Q: What does PBEsol give for the neutral point defect $\mathrm{V_{Nb}}$ (site 1 of 5) in orthorhombic Al3 Mo1 Nb12 (space group No. 47) (32-site supercell, all Δμ = 0 relative to the elemental phases)?
A: The formation energy E$_f$ is 3.3 eV.

Task: estimate the HSE06 result for the neutral point defect $\mathrm{v_{Sr}}$ (6-fold site) in trigonal O8 Si2 Sr3 V1 (space group No. 164) (42-site supercell, all Δμ = 0 relative to the elemental phases) (remark: doubtful: it includes the strain energy of another functional's geometry).
Answer: formation energy E$_f$ 3.9 eV

Task: estimate the r2SCAN+D3(BJ) result for a neutral As interstitial in In6PAs2Sb3 (space group Cm) (24-atom cell, from the pure elements).
Answer: formation energy E$_f$ 2.2 eV

Q: What does r2SCAN+D4 give for the neutral point defect $\mathrm{Cd_{Au}}$ in monoclinic Au1 Cd1 Cs1 Se2 (space group No. 12) (30-site supercell, all Δμ = 0 relative to the elemental phases) (remark: doubtful: it includes the strain energy of another functional's geometry)?
A: The formation energy E$_f$ is 0.8 eV.

Task: estimate the PBEsol+D3(BJ) result for the neutral point defect $\mathrm{As_{Al}}$ (site 2 of 3) in orthorhombic Al3 As1 Ga2 P4 (space group No. 44) (30-site supercell, all Δμ = 0 relative to the elemental phases) (remark: doubtful: it includes the strain energy of another functional's geometry).
Answer: formation energy E$_f$ 2.4 eV

Q: What does PET-OMat-S (machine-learned potential) give for a neutral Pt vacancy (site 4 of 5) in HfMn3Pt12 (space group P4/mmm) (32-atom cell, from the pure elements)?
A: The formation energy E$_f$ is 1.6 eV.

Q: What does r2SCAN+SOC give for the neutral point defect $\mathrm{V_{Ca}}$ in orthorhombic Au1 Ca1 Si3 Sr1 (space group No. 69) (24-site supercell, all Δμ = 0 relative to the elemental phases)?
A: The formation energy E$_f$ is 3.5 eV.

Task: estimate the r²SCAN result for the neutral point defect $\mathrm{Zn_{Zr}}$ (8-fold site) in hexagonal Sb3 Zn1 Zr5 (space group No. 193) (36-site supercell, all Δμ = 0 relative to the elemental phases).
Answer: formation energy E$_f$ 2.0 eV

Task: estimate the PBEsol result for the neutral point defect $\mathrm{Sr_{i}}$ in hexagonal Hf3 N4 Sr1 (space group No. 194) (48-site supercell, all Δμ = 0 relative to the elemental phases).
Answer: formation energy E$_f$ 9.4 eV

Task: estimate the SG4 result for the neutral point defect $\mathrm{V_{Al}}$ (11-fold site) in rhombohedral Al4 Ir3 (space group No. 166) (supercell size: 28 atoms, chemical potential limit: Al-rich) (remark: doubtful: it includes the strain energy of another functional's geometry).
Answer: formation energy E$_f$ 4.0 eV

Q: What does MS0 give for the neutral point defect $\mathrm{As_{Ga}}$ (site 4 of 6) in trigonal As1 Ga3 P2 (space group No. 156) (48-site supercell, all Δμ = 0 relative to the elemental phases) (remark: doubtful: it includes the strain energy of another functional's geometry)?
A: The formation energy E$_f$ is 2.5 eV.

Q: What does PBEsol give for the neutral point defect $\mathrm{Y_{i}}$ in tetragonal B2 Ir1 N2 Ni1 Y2 (space group No. 115) (32-site supercell, all Δμ = 0 relative to the elemental phases)?
A: The formation energy E$_f$ is 8.0 eV.

Task: estimate the r²SCAN result for a neutral Zr vacancy in Zr2PtGa3 (space group P63/mmc) (36-atom cell, from the pure elements).
Answer: formation energy E$_f$ 2.0 eV

Task: estimate the r²SCAN result for the neutral point defect $\mathrm{Li_{Y}}$ in monoclinic Li2 Sc1 Se4 Y1 (space group No. 10) (32-site supercell, all Δμ = 0 relative to the elemental phases).
Answer: formation energy E$_f$ 5.3 eV

Q: What does optB88-vdW give for the neutral point defect $\mathrm{H_{i}}$ in alpha-cristobalite germanium dioxide (space group No. 92) (supercell size: 24 atoms, chemical potential limit: O-rich) (remark: doubtful: it includes the strain energy of another functional's geometry)?
A: The formation energy E$_f$ is 0.8 eV.

Task: estimate the BEEF-vdW result for a neutral Ru vacancy in Ru2IrSi3 (space group P4/mmm) (24-atom cell, from the pure elements).
Answer: formation energy E$_f$ 1.7 eV